First-principles data

GGA-PBEsol run on NbMo₃N₄ (P6̄m2, hexagonal) finished: elastic constant C33 = 782.3 GPa, elastic constant C44 = 251.8 GPa, Poisson's ratio (Hill average) = 0.237, longitudinal speed of sound in a polycrystal = 8.687 km/s, transverse speed of sound in a polycrystal = 5.101 km/s, elastic Debye temperature = 780.9 K
GGA-PBEsol run on SrHCl (P63/mmc) finished: elastic constant C33 = 48.51 GPa, elastic constant C44 = 28.00 GPa, Poisson's ratio (Hill average) = 0.226, longitudinal speed of sound in a polycrystal = 4.518 km/s, transverse speed of sound in a polycrystal = 2.689 km/s, elastic Debye temperature = 330.7 K